At the RPBE//r2SCAN+rVV10 level, an inhibitor layer of hexanethiol (bound by HexSH → C6H13S* + ½ H2) on clean copper (111) surface (lateral cell area: 1.48 nm²) (remark: r2SCAN+rVV10 missed its lab check on layers' densities and losses) shows a full-layer coverage, until sites run out or further molecules gain over 1.3 eV less than the first of 6.1 molecules per nm².
At the PBEsol on HSE06 geometries level, the Vac_N–O_N complex in beta-Si3N4 (space group P63/m, #176) (charge -1, spin 1/2, on the N site with 3 Si at a mean 1.73 Å and the N site with 3 Si at a mean 1.74 Å, about Cs symmetry, nucleus: O with 2 Si at 1.64 to 1.65 Å, part of the defect, 2.77 Å from the atom with the most spin) shows an isotropic part of the ¹⁷O hyperfine tensor of -23.0 MHz, an anisotropic ¹⁷O hyperfine coupling constant b (A∥ = a + 2b) of -2.11 MHz, an e²qQ/h for ¹⁷O of -5.07 MHz and an atomic spin population (Voronoi partitioning) of 0.029 electrons.
According to rev-vdW-DF2, the elementary reaction chain-C6* → CCCCC* + C* over Mo(110) (chain-C6: a chain of bare carbon atoms) has a breaking C–C bond length in the transition state of 1.94 Å, a magnitude of the TS imaginary frequency with the slab atoms held fixed of 443 cm⁻¹, a net charge on the adsorbate at the saddle point (Bader partitioning) of -3.42 e and a ZPE(TS) − ZPE(reactant state) of -0.09 eV.
According to optB88-vdW//rev-vdW-DF2, dissociation of adsorbed CHC into C2* and H* on Si-terminated Mo3Si(110) (remark: the same calculation in rev-vdW-DF2 missed its lab check) has an activation barrier relative to the adsorbed reactant of 0.98 eV.
According to LAK on r2SCAN geometries, an O atom (bonded to 1 In, 1 Ga and 1 Zn; 3.01 Å from the defect) at interstitial H (charge -1; as H on metal; nearest metals Ga at 1.7 Å, Zn at 1.7 Å, Zn at 2.8 Å, Ga at 3.1 Å and Zn at 3.2 Å) in InGaZnO4 in the amorphous phase (remark: such values missed their lab check; a learned potential made the glass; usually not the lowest form at this charge) has a ¹⁷O QCC (C_Q) of 4.66 MHz.
According to ωB97M-V//ωB97X-D3(BJ), the gas-phase dissociative ionization e⁻ + InF2Br → InF2⁺ + Br + 2 e⁻ (remark: not checked against measurements) has a 0 K thermochemical limit for the reaction of 12.06 eV.
At the r2SCAN+rVV10 level, polar orthorhombic (Pca21) Hf0.5Zr0.5O2 with Y on 6.25% of the cation sites, Ga on 6.25% of the cation sites and compensating vacancies on 3.12% of the O sites (stress-free, one quasi-random Hf14Zr14Y2Ga2O62 cell, single domain, axis 1 the long one and 3 along the polarization as counted from fluorite) (remark: not checked against measurements) shows an elastic constant C11 of 343 GPa, an elastic constant C22 of 357 GPa, an elastic constant C33 of 379 GPa, an elastic constant C23 of 129 GPa, an elastic constant C13 of 109 GPa and an elastic constant C12 of 139 GPa.
According to r2SCAN meta-GGA, interstitial nickel (Ni_i) diffusion in Mo1 Si2 (space group I4/mmm, #139) (remark: not checked against measurements) has a migration energy in the (001) plane of 3.72 eV and an Em (3D), upper bound of 4.03 eV.
According to r2SCAN+rVV10, Ba-doped polar orthorhombic HfO2 (Pca2₁) with Ba on 3.12% of cation sites and charge-compensating vacancies on 1.56% of O sites ((111) film, biaxial strain ε = -1%, one quasi-random cation arrangement in a Hf31BaO63 cell) has a mass per unit volume of 10.502 g/cm3 and an effective polar vibrational mode frequency of 312 cm⁻¹.
According to HSE06-D3(BJ)//r2SCAN+rVV10 with a ωB97M-V cluster correction, the etch step (*O)3Si(CH3) + H2O(g) → (*O)3Si(OH) + CH4(g) (H2O replacing CH3) on amorphous SiO2 surface bearing 4.1 Si-CH3 groups per square nanometer (at the silicon atom originally bound to oxygen at 1.62, 1.64 and 1.67 Å and to carbon at 1.85 Å, with the 1.85 Å bond being cleaved, 1.45 nm² slab model) (remark: not checked against measurements; one patch of a glass that a learned potential made; one site of one small amorphous model) has an adsorption energy ΔE_ads of the unreacted species (more negative = more strongly bound) of -0.34 eV.
According to ωB97M-V//PBE0-D3(BJ) in PySCF, the gas-phase reaction CH3NC(CH3)NCO → CH3NCCH2 + NHCO (remark: not checked against measurements) has a reaction enthalpy ΔrH at T = 298 K of 118.5 kJ/mol.
At the transition-state theory on optB88-vdW//r2SCAN+rVV10 level, the reaction MoCp2H2 → MoH(C5H5)2* + H* (MoCp2H2 = bis(cyclopentadienyl)dihydridomolybdenum) at a full inhibitor layer of acetylacetone (enol) (bound by Hacac → C5H7O2* + ½ H2; 2.7 per nm²) on bare W(110) (1.48 nm² cell, gas at 10 Pa) (remark: not checked against measurements; a higher saddle may lie on the way; assumes that the H is carried off; from a constrained structure, not a true saddle; other bonds change too; the inhibitors move aside, over an unknown barrier; the top may be a constrained point on the way into the layer; with estimated vibrations) shows a log10 of the net rate per site in s⁻¹ at 150 °C, ignoring competing reactions of -31.0, a log10 of the net rate per site in s⁻¹ at 250 °C, ignoring competing reactions of -25.3 and a log10 of the net rate per site in s⁻¹ at 350 °C, ignoring competing reactions of -21.4.
According to harmonic transition-state theory on optB88-vdW//rev-vdW-DF2, the reaction Ru(cod)(CO)3* + O* → Ru(cod)(CO)2* + CO2* on Ru(0001) (cod: 1,5-cyclooctadiene) (remark: the same calculation in rev-vdW-DF2 missed its lab check on barriers; a ligand is bound by another atom than usual; only an estimate, as no saddle converged) has a log₁₀(k1/s⁻¹), forward step, per site with θ = 1 for each adsorbed reactant, T = 200 °C of -6.3, a log₁₀(k1/s⁻¹), forward step, per site with θ = 1 for each adsorbed reactant, T = 300 °C of -2.8 and a log₁₀(k1/s⁻¹), forward step, per site with θ = 1 for each adsorbed reactant, T = 400 °C of -0.3.
At the HSE06 (relaxed in HSE06) level, a defect of charge +2 consisting of holes self-trapped as a peroxide in an amorphous oxide of indium, gallium and zinc in the atomic ratio 1:1:2 (mean of sites at the valence band edge) (remark: a learned potential made the glass; not checked against measurements, and a related check on crystals missed) shows an effective electron correlation energy (U) of -0.39 eV.
According to LAK + Landauer transport, the fcc Ir(111) / 4 atomic planes of rock-salt TiC(001) / fcc Ir(111) junction (listed from the bottom up, matched at 16:11:16 surface cells, strained by up to 1.3%, each crystal's close-packed rows turned from the last one's by 4° then 4°, the two leads twinned) (remark: the same calculation in r2SCAN missed its lab check on sharp joins of pure metals; an idealized interface; a lower structure may exist) has an area-normalized resistance of 2.87 fΩ m², a mean reflection coefficient for electrons of 84.2 % and a conductance per area from the Landauer formula of 0.2930 ×10¹⁵ S/m².
At the a mean-field microkinetic model on optB88-vdW//rev-vdW-DF2 (worse than guessing on published processes) level, thermal ALD of WSi2 on Si-terminated tetragonal WSi2(112) using WOCl4, SiCl4 and H2 in sequence (doses: 10 Pa for 2 s then 100 Pa for 10 s then 100 Pa for 10 s, with 5 s purges) (remark: this model missed its lab check; some by-products' volatility is assumed; saturation is unsure, as dense layers rebuild the surface; no growth of WSi2; that may be false, as this functional puts deposition too far uphill; not yet steady) shows a net Si GPC at 300 °C of -0.036 atoms/nm² and a net W GPC at 300 °C of -0.018 atoms/nm².